DFT results

Si$_{15}$Cl (space group Cm), two solute atoms far from each other
functional: GGA-PBEsol
shortest Cl···Cl pair distance d$_{min}$: 2.953 Å

Sn$_{3}$Bi$_{12}$S$_{19}$Cl$_{2}$ (space group Cm), middle impurity pair
functional: r2SCAN+rVV10
shortest Cl···Cl pair distance d$_{min}$: 4.085 Å